Simulation summary

compound  system  theory  remark  peak cross-section of the O K-edge absorption (1st of 2 peaks) [Mb]  peak cross-section of the O K-edge absorption (2nd of 2 peaks) [Mb]
amorphous InGaZnO4 (cooled at 3 K/ps)  O atom (neighbours In at 2.05 Å (which has 5 O), In at 2.06 Å (4 O), In at 2.17 Å (5 O); 3.0 Å from the defect) at an O vacancy (charge +2; the missing O was bonded to 2 In, 1 Ga and 1 Zn; nearest metals In at 2.4 Å, In at 2.5 Å, Zn at 2.5 Å, Ga at 2.9 Å and Ga at 3.4 Å), 1 eV broadening, energy scale calibrated to ZnO's measured peak  LAK with a full core hole on r²SCAN geometries  not checked against measurements; a learned potential made the glass  1.01  0.78